## Mo(110)-(2×1) with 0.5 ML of O in threefold hollow sites, surface Mo atom (bonded to 2 O and 10 Mo, and to Cl of the adsorbate; 1.1 Å below the adsorbate-free surface's top heavy atom) beside intact adsorbed AlMe2Cl, coverage 0.89 × 10¹⁴ cm⁻²
RPBE ΔSCF on r2SCAN+rVV10 geometries results
remark: its lab check passed, but had no case like this; at best metastable, as a reacted form is lower
Mo 3d5/2 core-level binding energy (CLBE, Fermi-level reference, aligned to one measured peak): 228.28 eV
Mo 3d5/2 chemical shift referenced to the substrate's own Mo 3d5/2 line: 0.39 eV